Q: What does a mean-field microkinetic model on RPBE//rev-vdW-DF2 (worse than guessing on published processes) give for AB-type thermal Ru ALD on Ru(0001) (A = Ru(dmpd)(EtCp), B = O3) (doses: 10 Pa for 2 s then 100 Pa for 10 s, with 5 s purges, dmpd: 2,4-dimethylpentadienyl) (remark: this model missed its lab check; the model has no sink for the precursor's carbon, so any that stays limits growth; no growth of Ru, with solid RuO2 favoured; that may be false, as this functional puts deposition too far uphill)?
A: The net Ru GPC at 100 °C is 0.00 atoms/nm², the net Ru GPC at 200 °C is 0.00 atoms/nm² and the net Ru GPC at 300 °C is 0.00 atoms/nm².